| Formula | Symmetry | Case | Functional | Remark | Effective mass of electrons [m_0] |
|---|---|---|---|---|---|
| CdHg3Mg4S2Se6 | Cm | +2% uniaxial strain along [010], other dimensions held | PBEsol | doubtful: the gap is so narrow that the bands may be inverted | 0.05 |